Formula, Case, Theory, Remark, Hafnium 4f7/2 core-electron binding energy shift (ΔCEBE) from the same level in the substrate [eV], Hf 4f7/2 initial-state shift vs. the substrate line [eV], Core-hole screening contribution to the Hf 4f7/2 BE shift relative to the substrate signal [eV]
hydroxylated (001) face of monoclinic-phase HfO2 bearing 7.6 bridging OH groups per square nanometer, "Hf atom (in C4H13HfN2O; bonded to 2 N and O, and to 3 O of the surface) of the adsorbed product of the step O-Hf(NMe2)3* + H2O → O-Hf(NMe2)2(OH)* + HNMe2 (earlier: Hf(NMe2)4 binds at O-H and loses NMe2 as HNMe2), coverage 0.95 per nm²", r2SCAN ΔSCF on r2SCAN+rVV10 geometries, "its lab check passed, but had no case like this; the product may have lower forms; less sure for a transition metal in a compound", -0.61, -0.75, 0.14